Computed values

Q: What does r2SCAN ΔSCF on r2SCAN+rVV10 geometries give for a surface O atom (bonded to H and 2 Al, and to Ga of the adsorbate; donating 2 H bonds to O; 0.1 Å above the adsorbate-free surface's top heavy atom) beside the adsorbed product of the step O-H* + GaEt3 → O-GaEt2* + C2H6 on hydroxylated α-Al2O3(0001), with 15.3 bridging OH per nm² (coverage 0.73 per nm²) (remark: its lab check passed, but had no case like this; the product may have lower forms)?
A: The core-level O 1s binding energy (from the vacuum level of the adsorbate-free surface, calibrated to one measured line) is 536.23 eV, the core-level O 1s binding-energy shift (relative to the substrate's own line) is 1.99 eV, the initial-state part of the O 1s shift (relative to the substrate's own line) is 1.62 eV and the final-state (screening) part of the O 1s shift (relative to the substrate's own line) is 0.37 eV.

Task: estimate the PBEsol result for a complex of a missing N atom and N-site O in BN (boron nitride) (space group F$\bar{4}$3m) (most stable configuration on the diffusion path) (remark: the pair may not be bound; a rival form or path lies close; not checked against measurements).
Answer: relaxation volume (charge +2, Fermi level at the valence band top) 0.0 Å³ and relaxation volume (charge +2, Fermi level at the conduction band bottom) 0.9 Å³

Q: What does r2SCAN+rVV10 on rev-vdW-DF2 geometries give for an ordered monolayer of the alkyne C20H38 (R-C≡CH → RCC* + ½ H2, R = octadecyl) on clean Ag(111) (4.63 × 10¹⁴ molecules/cm², 1 per cell) (remark: not checked against measurements)?
A: The reaction energy per molecule (from the uncoated surface and the gas, negative if favourable) is -1.73 eV and the work function of the uncoated surface is 4.53 eV.

Task: estimate the r²SCAN result for a complex of H in an interstitial position and a missing Sc atom in bixbyite scandia (0 charge state, on the scandium site with 6 oxygen neighbors between 2.08 and 2.16 Å) (remark: such values missed their lab check, which had only other elements).
Answer: initial-state Sc 2p binding-energy shift from the perfect crystal (one atom 3.7 Å from the defect's centre) -0.33 eV

Q: What does ωB97X-D3(BJ) give for the gas-phase protolysis TaH3Cp2 + CH3CH2OH → TaH2(CH3CH2O)Cp2 + H2?
A: The Ta-O distance (new bond in the first product) is 2.02 Å, the Ta-O Mayer bond order (new bond in the first product) is 0.90, the Hirshfeld charge on the Ta in the first product is 0.41 e, the H-H distance (new bond in the second product) is 0.76 Å and the H-H Mayer bond order (new bond in the second product) is 1.00.

Q: What does RPBE on r2SCAN geometries give for vacancy-mediated migration of Sn in VN (vanadium mononitride) (space group P$\bar{6}$m2) (occupying the V lattice site, associated with a missing V atom) (remark: the same calculation in r2SCAN missed its lab check; a structure wasn't relaxed in its final electronic state)?
A: The activation energy of diffusion at a fixed vacancy concentration is 1.92 eV.

Q: What does r2SCAN+rVV10 give for the W/o-Hf$_{0.5}$Zr$_{0.5}$O$_{2}$/W stack in short circuit ((001)-oriented Pca2_1 film, (110)-oriented metal) (8 cation planes thick, ordered alloy, bcc W strained to fit the film, single domain, polarization counted from cubic fluorite, with Ge in place of all the outermost cations at its top interface, polarized toward the top interface) (remark: the same calculation in HSE06 missed its lab check; an interface reacted)?
A: The electron barrier (interface that the polarization points away from) is 1.47 eV, the electron barrier (interface that the polarization points toward) is 1.35 eV, the hole barrier (interface that the polarization points away from) is 3.13 eV and the hole barrier (interface that the polarization points toward) is 3.25 eV.

Q: What does rev-vdW-DF2 give for the reaction Ti(N(CH3)2)3(Cp)* → Ti(CH3NCH2)(N(CH3)2)2(Cp)* + H* on Si-terminated C54-TiSi2(111) precovered with 4.4 I per nm² (1.82 nm² cell) (remark: this method missed its lab check on clean surfaces' barriers)?
A: The activation barrier from the adsorbed reactant is 0.69 eV and the energy of the transition state relative to the gas-phase reactant is 0.11 eV.

Q: What does r2SCAN+rVV10//rev-vdW-DF2 give for solid Cu(tfac)2 (molecular crystal, space group P-1, 1 formula unit per primitive cell) (remark: the same calculation in rev-vdW-DF2 missed its lab check on differences between like compounds; melting and decomposition are ignored; a very soft mode may overstate the entropy and pressure)?
A: The log10 of the vapor pressure in Pa (125 °C) is -0.5 and the log10 of the vapor pressure in Pa (175 °C) is 1.6.

Task: estimate the r2SCAN+rVV10 result for the band of the Hf-O stretch of OH bonded to two Hf (mixed with the bend of OH bonded to two Hf; the higher in wavenumber of 2 such; one mode per cell) at the reacting site before the step O-H* + O-HfCl3* → (O)2HfCl2* + HCl (earlier: HfCl4 binds at O-H and loses Cl as HCl) on hydroxylated monoclinic HfO2(-111), with 2.3 terminal OH and 2.3 bridging OH per nm² (1.3 nm² cell).
Answer: mean length of the stretching bonds 2.047 Å and Cartesian force constant between the bond's two atoms (along the bond) 11.4 eV/Å²

Task: estimate the PBEsol ΔSCF on r2SCAN+rVV10 geometries result for an Al atom (in AlCl2; bonded to 2 Cl, and to 2 Al of the surface) of the adsorbed product of the step AlCl3 → AlCl2* + Cl* on clean Al(111) (adsorbed at an areal density of 0.91/nm²) (remark: its lab check passed, but had no case like this; the product may have lower forms).
Answer: core-level Al 2p3/2 binding energy (from the Fermi level, calibrated to one measured line) 73.41 eV and core-level Al 2p3/2 binding-energy shift (relative to the substrate's own line) 0.77 eV

Q: What does r2SCAN+rVV10 give for wurtzite AlN with Be on 12.5% of the cation sites and Ti on 12.5% of the cation sites (stress-free, one quasi-random Al36Be6Ti6N48 cell, uniform polarization reversal through the layered hexagonal structure) (remark: this method missed its lab check; real films switch at far lower fields)?
A: The intrinsic coercive field from the path's steepest slope (forward) is 18.5 MV/cm and the intrinsic coercive field from the path's steepest slope (backward) is 19.1 MV/cm.

Task: estimate the r²SCAN result for an O atom (bonded to 3 In and 1 Zn; 2.91 Å from the defect) at interstitial H (charge -1; as a hydroxyl; nearest metals Ga at 2.3 Å, Zn at 2.6 Å, In at 2.7 Å, Ga at 2.8 Å and In at 2.8 Å) in amorphous In-Ga-Zn oxide (In:Ga:Zn = 3:1:2) (remark: not checked against measurements; a learned potential made the glass; it may ionize in a larger cell; metals trap two of the electrons, and in HSE06 such forms are almost never as stable as charge +1; without the cell's charged background, about 0.2 eV higher per unit of positive charge; with the core hole its sign may differ).
Answer: initial-state O 1s binding-energy shift (relative to its element's mean in the defect-free film) 0.16 eV and initial-state O 1s binding-energy shift (relative to the same atom without the defect) -0.06 eV

Task: estimate the r2SCAN ΔSCF on r2SCAN+rVV10 geometries result for a surface W atom (bonded to 10 W, and to S of the adsorbate; 0.1 Å above the adsorbate-free surface's top heavy atom; one of 2 alike) beside intact adsorbed H2S on bare W(110) (coverage 0.88 per nm²) (remark: its lab check passed, but had no case like this; at best metastable, as a reacted form is lower).
Answer: core-level W 4f7/2 binding energy (from the Fermi level, calibrated to one measured line) 31.20 eV, core-level W 4f7/2 binding-energy shift (relative to the substrate's own line) -0.19 eV, initial-state part of the W 4f7/2 shift (relative to the substrate's own line) -0.07 eV and final-state (screening) part of the W 4f7/2 shift (relative to the substrate's own line) -0.12 eV

Task: estimate the r²SCAN result for an In atom (bonded to 5 O; to 6 O without the defect; 2.32 Å from the defect) at an O vacancy holding one H (charge +1; as H on metal; the missing O was bonded to 1 In and 3 Zn; nearest metals Zn at 1.9 Å, Zn at 2.0 Å, In at 2.3 Å, Zn at 2.6 Å and Zn at 3.4 Å) in a-In-Zn-O (cation ratio In:Zn = 1:2) (remark: not checked against measurements; a learned potential made the glass; without the cell's charged background, about 0.2 eV higher per unit of positive charge; with the core hole its sign may differ).
Answer: initial-state In 1s binding-energy shift (relative to its element's mean in the defect-free film) 0.13 eV and initial-state In 1s binding-energy shift (relative to the same atom without the defect) 0.36 eV

Q: What does TASK give for interstitial H near the interface of amorphous ZrO2 on amorphous Al2O3 (1.6 Å into the amorphous ZrO2 from interface 2, bonded to 1 O at charge +1, bonded to 2 Zr at charge -1) (remark: one site in one model; its depth differs with its charge; the same calculation in HSE06 missed its lab check)?
A: The transition level above valence band of amorphous ZrO2 (+1/-1) is 3.02 eV.

Q: What does HISS give for a complex of a missing Ga atom and N-site P in wurtzite gallium(III) nitride (space group P6$_{3}$mc) (overall spin moment 1 μB when the defect charge is 0, 0 μB when it is -1) (remark: the same atoms are lower as another defect; it has rearranged away from the named sites; such values missed their lab check)?
A: The relaxation energy (charge 0, from the geometry of charge -1) is 2.27 eV and the relaxation energy (charge -1, from the geometry of charge 0) is 1.14 eV.

Q: What does r²SCAN give for crystalline Si$_{3}$Ge (P-4m2) with 1.9×10²⁰ cm⁻³ of In impurities at 0.521% Si-site occupancy (chemically ordered alloy, supercell of neutral dopants, mm2 dopant site with 2 Si and 2 Ge nearest neighbors, lattice constants from undoped r2SCAN) (remark: not checked against measurements; another form is close in energy, and other methods may prefer it)?
A: The change from spin-orbit coupling in the Fermi level's depth in the band (undoped host with as many holes in rigid bands) is 0.035 eV.

Task: estimate the rev-vdW-DF2 result for an ordered monolayer of the aminosilane C15H36N2Si (O-H* + R-SiMe2(NMe2) → O-SiMe2R* + HNMe2, R = 11-aminoundecyl) on 4H-SiC(0001), with one OH on each top Si atom (3.05 × 10¹⁴ molecules/cm², 1 per cell) (remark: this kind of calculation missed its lab check; on the hexagonally stacked one of this polytype's two terraces; such tilts were far too large).
Answer: tilt of the tails from the surface normal 50 degrees

Q: What does r²SCAN give for the 10 non-hydroxyl O atoms (those within 4 Å of the defect) at interstitial H (charge +1; as a hydroxyl; nearest metals In at 2.8 Å, Zn at 2.8 Å, In at 2.9 Å, Ga at 3.4 Å and In at 3.7 Å) in amorphous In-Ga-Zn-O (In:Ga:Zn = 10:1:1) (remark: not checked against measurements; a learned potential made the glass; includes a lasting rearrangement of the glass; without the cell's charged background, about 0.2 eV higher per unit of positive charge)?
A: The mean initial-state O 1s binding-energy shift (relative to the same atoms without the defect) is 0.03 eV.

Q: What does DD-PBE0 on r2SCAN+rVV10 geometries give for TiO$_{2}$ (anatase, 16 f.u.) with In on 1 of the Ti sites and Cl on 1 of the O sites (Pm-symmetry configuration, lowest in energy of those found, stress σ = 0) (remark: not checked against measurements)?
A: The calculated band gap is 3.54 eV.

Task: estimate the PBEsol result for the band of the bend of OH bonded to two Zn (mixed with the bend of OH bonded to Ga; the higher in wavenumber of 2 such; one mode per cell) at the reacting site after the step O-HfCl3* + H2O → O-HfCl2(OH)* + HCl (earlier: HfCl4 binds at O-H and loses Cl as HCl) on a-InGaZnO$_{4}$ surface at a coverage of 6.9 OH/nm² (lateral cell size 1.2 nm²) (remark: not checked against measurements; one small patch, and a learned potential made the glass; other bonds also changed, which the equation doesn't show; the product may have lower forms; rough, from few k-points).
Answer: infrared intensity (per cell, summed over both in-plane directions) 82 km/mol

Q: What does HISS give for an O vacancy with added 2 H near the interface of amorphous Al2O3 on ZnO(11-20) (0.5 Å into the amorphous Al2O3 from interface 1) (remark: one site in one model; a lower structure may be missing; not checked against measurements)?
A: The binding energy (positive if bound) relative to 2 free H atoms (charge +2 before and after) is 5.20 eV, the binding energy (positive if bound) relative to 2 free H atoms (Fermi level at mid-gap of ZnO) is 5.20 eV and the binding energy (positive if bound) relative to 2 free H atoms (Fermi level at the CBM of ZnO) is 5.20 eV.

Q: What does LAK on r2SCAN geometries give for an O atom (bonded to 1 Ga and 3 Zn; 2.78 Å from the defect) at an O vacancy (charge +2; the missing O was bonded to 2 Ga and 2 Zn; nearest metals Ga at 1.9 Å, Zn at 2.2 Å, Zn at 2.3 Å, Ga at 3.3 Å and Zn at 3.6 Å) in amorphous Ga-Zn oxide (Ga:Zn = 1:1) (remark: such values missed their lab check; a learned potential made the glass; includes a lasting rearrangement of the glass)?
A: The quadrupole coupling C_Q of ¹⁷O is -4.43 MHz.

Task: estimate the LAK on r2SCAN+rVV10 geometries result for 2H-MoTe2 (P63/mmc) with C on 2.08% of the Te sites (5.4×10²⁰ cm⁻³) (bulk layered crystal, periodic array of neutral dopants, at the undoped r2SCAN+rVV10 lattice, no spin-orbit coupling) (remark: not checked against measurements).
Answer: shift on doping of the lowest level into which the conduction band edge splits -0.240 eV, spectral weight of the lowest level into which the conduction band edge splits 21 %, shift on doping of the second-lowest level into which the conduction band edge splits 0.057 eV and spectral weight of the second-lowest level into which the conduction band edge splits 60 %

Q: What does r²SCAN give for a complex of a missing Ga atom and Ga-site Be in cubic gallium(III) arsenide (spin state with total moment 0 μB for defect charge 0 and 1 μB for defect charge -1, metastable form of the defect at charge -1) (remark: the same atoms are lower as another defect; the spin is unsure; may be a broken-symmetry spin state; from an extrapolated curve; such values missed their lab check)?
A: The relaxation energy (charge 0, from the geometry of charge -1) is 0.13 eV and the Huang Rhys factor (charge 0, from the geometry of charge -1) is 14.

Task: estimate the rev-vdW-DF2 result for the reaction Si2H6* → SiH3SiH2* + H* on Si-terminated PtSi(011) (axes b < a < c) precovered with 3.8 CH2CHCH2 per nm² (simulation cell of 1.58 nm² in the surface plane) (remark: the saddle has no imaginary mode on a rigid slab; the barrier may be too low, as DFT didn't follow the whole path).
Answer: Si-H distance in the transition state (breaking bond) 1.75 Å, net Bader charge on the adsorbate in the transition state 0.12 e and zero-point correction to the forward barrier -0.01 eV

Task: estimate the CCSD(T) with measured sublimation enthalpies result for the reaction 3 MoO2Cl2(g) + 2 (CH3)2NNH2(g) → Mo(s) + 2 MoOCl3(g) + 4 CO(g) + 8 H2(g) + 2 N2(g).
Answer: reaction enthalpy at 298 K 3.11 eV

Q: What does r2SCAN+rVV10 give for (001)-oriented polar orthorhombic HfO$_{2}$ (space group Pca2_1) between short-circuited titanium-terminated TiN(111) electrodes (8 cation planes thick, rock-salt TiN strained to fit the film, abrupt single-domain model, polarization counted from cubic fluorite, with 1/2 O removed and 1/2 F added for each outermost cation at its top interface, at the top electrode) (remark: this method missed its lab check; includes any change in the interface's bonding)?
A: The change in the electron barrier on polarization switching (pointing away from the electrode minus toward it) is 0.37 eV and the effective screening length is 0.030 Å.

Q: What does harmonic transition-state theory on rev-vdW-DF2 give for the H-transfer step from adsorbed BHF$_{2}$ to the Ir(100) surface, BHF$_{2}$* → BF$_{2}$* + H* (remark: this method missed its lab check on barriers; no saddle, as the path falls straight to the products; a reactant or product has no intact minimum)?
A: The log10 of the backward rate constant in s⁻¹ (300 °C, per site at unit coverages) is 0.4.

Task: estimate the r²SCAN result for a free-standing [110] nanowire (d = 1.07 nm) of ZrN (zirconium mononitride) (space group Fm$\bar{3}$m) (24 atoms per unit cell, composition Zr$_{12}$N$_{12}$) (remark: magnetic here, unlike the bulk, perhaps spuriously).
Answer: mean change in bond length on relaxing from the ideal cut -2.0 % and largest distance between nuclei across the wire 9.7 Å

Task: estimate the HSE06 ΔSCF on r2SCAN+rVV10 geometries result for a C atom (in C9H17N2O3Ti; bonded to H, O and 2 C; one of 2 alike) of the adsorbed product of the step O-Ti(C5H5)(NMe2)2* + O3 → O-Ti(NMe2)2(C5H5O3)* (earlier: TiCp(NMe2)3 binds at O-H and loses NMe2 as HNMe2) on (101)-oriented α-cristobalite SiO$_{2}$ with a single-silanol surface concentration of 4.9 × 10¹⁴ cm⁻² (adsorbed at an areal density of 0.61/nm²) (remark: its lab check passed, but had no case like this; the product may have lower forms).
Answer: core-level C 1s binding energy (from the vacuum level of the adsorbate-free surface, calibrated to one measured line) 292.11 eV